{"formula": "C interstitial solute at the 64° (8 -9 1 12)/(3 2 -5 -18) asymmetric GB in hcp-Ru", "case": "ML-potential energy ranking 44 of 106 (1 = lowest energy), solute loading 0.8 atoms per nm²", "xc": "r2SCAN", "remark": "not checked against measurements", "segregation energy relative to the most stable bulk Ru site (negative = bound) [eV]": -0.73}